First-principles data

According to DFT-LDA, a thin film exposing the (101) face of CuGa2Te4 (about 10 Å thick, orientation given in the ordered crystal's axes, with selenium in place of the outermost tellurium) has a vacuum work function of 5.53 eV. At the WC level, BiLa2Rh2 (100) (P4/mbm) (11.5 Å thick) (remark: doubtful) shows a mean density of states in a window of roughly ±0.2 eV centred on E_F of 0.664 states/eV per atom.